DFT results

HfZr₂TaSe₈ [No. 10], neutral hafnium-on-zirconium antisite (HfZr) (site 2 of 2), 24-atom host supercell | optB88-vdW | density of states N(E) averaged over approximately E_F ± 0.4 eV 0.330 states/eV per atom
Y₃Rh₂ZnAu₂ [No. 40] | PBEsol | density of states N(E) averaged over approximately E_F ± 0.4 eV 0.603 states/eV per atom | energy of mixing ΔE_mix (reference states: Y₃Rh₂Au₃ and Y₃Rh₂Zn₃, both in space group P6̄2m) -18.37 meV per atom
Fe₅Si₃ [No. 229] | r2SCAN | density of states N(E) averaged over approximately E_F ± 0.4 eV 0.396 states/eV per atom | spin polarisation of the electronic states near the Fermi level 76.79 % | largest atomic spin magnetic moment 2.798 μ_B; vs measured: Fe5Si3 (Mn5Si3 type, P63/mcm): ordered moment 1.05 μB (for Fe, one of two inequivalent Fe sites)
Sr₂AgAuBi₂ [No. 115] | r2SCAN+rVV10 | density of states N(E) averaged over approximately E_F ± 0.4 eV 0.095 states/eV per atom
CaSc₂In₉ [No. 123], neutral calcium interstitial (Caᵢ), 24-atom host supercell | HISS | density of states N(E) averaged over approximately E_F ± 0.4 eV 0.358 states/eV per atom
Sr₄GaSi₃ [No. 25], substitutional germanium on the silicon site (GeSi) (site 1 of 3), 1 in every 12 substituted | HSE06 | density of states N(E) averaged over approximately E_F ± 0.4 eV 0.256 states/eV per atom
ordered Ga₀.₅In₀.₅As₀.₅Sb₀.₅ [No. 10] | r2SCAN | density of states N(E) averaged over approximately E_F ± 0.4 eV 0.172 states/eV per atom
ordered Zr₀.₂Ti₀.₈ [No. 12], substitutional tungsten on the titanium site (WTi), 1 in every 24 substituted | HSE12 (remark: doubtful: this method may have relaxed the cell to another structure than the given one) | density of states N(E) averaged over approximately E_F ± 0.4 eV 0.746 states/eV per atom
Y2PtGa8 [P4/mmm] | HISS | density of states N(E) averaged over approximately E_F ± 0.4 eV 0.293 states/eV per atom
CaMgNi₂In₄ [No. 38], substitutional cadmium on the calcium site (CdCa), 1 in every 4 substituted | HSE06 | density of states N(E) averaged over approximately E_F ± 0.4 eV 0.324 states/eV per atom
Y₈Ge₅Te [No. 82] | MS-PBEl | density of states N(E) averaged over approximately E_F ± 0.4 eV 0.669 states/eV per atom
ordered V₂Al₂.₅Ga₀.₅ [No. 2] | PBEsol | density of states N(E) averaged over approximately E_F ± 0.4 eV 0.512 states/eV per atom | energy of mixing ΔE_mix (reference states: V₂Al₃ and V₂Ga₃, both in space group C2/m) -0.947 meV per atom